Calculated properties

[r2SCAN+rVV10] film of bcc W(110) on TiC(100): work of separation = 4.49 J/m², shortest distance across = 2.13 Å, contact potential = 0.388 eV
[r2SCAN+rVV10] film of ZrS(001) on cubic ZnS(100) (remark: this method failed a lab check: work of separation): work of separation = 0.438 J/m²
[r2SCAN+rVV10 with HSE06 band edges] NaCl(100)/Rb2HgO2(001), fit 2: valence offset (film less substrate) = -2.77 eV, conduction offset (film less substrate) = 0.524 eV
[r2SCAN+rVV10] film of TiW(100) [bcc (100)] on MgO(100): shortest distance across = 2.10 Å, interface dipole = 2.36 eV
[r2SCAN+rVV10 with HSE06 band edges] RbCl(100)/LuN(100): valence offset (film less substrate) = -4.35 eV, conduction offset (film less substrate) = 0.882 eV
[r2SCAN+rVV10] Pm-3m FeRh(100) on C2/m Ga2O3(100): shortest distance across = 2.10 Å, interface dipole = -0.446 eV
[r2SCAN+rVV10] film of ZnO(11-20) on Ba5Nb4O15(0001): work of separation = 0.869 J/m², shortest distance across = 2.04 Å, interface dipole = 2.22 eV
[r2SCAN+rVV10] film of rhombohedral CuAlO2(01-12) on hexagonal CdS(10-10): work of separation = 0.515 J/m², shortest distance across = 2.34 Å, interface dipole = -0.420 eV